Task: estimate the r²SCAN+rVV10 result for the band of the O-H stretch of weakly hydrogen-bonded OH bonded to Hf and Si (one mode per cell) at the reacting site after the step O-HfI3* + H2S → O-HfI2(SH)* + HI (earlier: HfI4 binds at O-H and loses I as HI) on (101) surface of α-cristobalite SiO2 with 4.9 Q³ silanols/nm² (cell area 1.6 nm²) (remark: not checked against measurements; the product may have lower forms).
Answer: out-of-plane IR intensity per cell 0.9 km/mol